CuHgTeI in Pmma, gap: HSE06, wavelength: 589, thickness: 30 / r²SCAN with spin-orbit coupling, by independent particles and with the shift to HSE06's gap (remark: rough) / absorption coefficient at 589 nm with spin-orbit coupling 3.99 per μm